DFT results

- non-crystalline In–Ga–Zn oxide with [In]:[Ga]:[Zn] = 3:2:1, O atom (bonded to 2 In and 2 Zn; 3.37 Å from the defect) at an O vacancy holding one H (charge +1; as H on metal; the missing O was bonded to 2 In, 1 Ga and 1 Zn; nearest metals Ga at 1.9 Å, Zn at 2.5 Å, In at 2.7 Å, In at 3.1 Å and In at 3.6 Å): DFT-r2SCAN (remark: not checked against measurements; a learned potential made the glass; without the cell's charged background, about 0.2 eV higher per unit of positive charge; with the core hole its sign may differ) O 1s BE shift (initial state only) vs. mean O BE of the defect-free film 0.55 eV, initial-state contribution to the O 1s binding energy shift, referenced to the same atom with no defect present 0.18 eV
- Ga-Zn-O in the amorphous phase (Ga:Zn at. ratio 1:1), O atom (bonded to 4 Zn; 2.98 Å from the defect) at an O vacancy (charge +2; the missing O was bonded to 2 Ga and 1 Zn; nearest metals Ga at 1.9 Å, Ga at 2.0 Å, Zn at 2.2 Å, Zn at 3.1 Å and Ga at 3.2 Å): DFT-r2SCAN (remark: not checked against measurements; a learned potential made the glass; without the cell's charged background, about 0.2 eV higher per unit of positive charge; with the core hole its sign may differ) O 1s BE shift (initial state only) vs. mean O BE of the defect-free film 0.21 eV, initial-state contribution to the O 1s binding energy shift, referenced to the same atom with no defect present 0.08 eV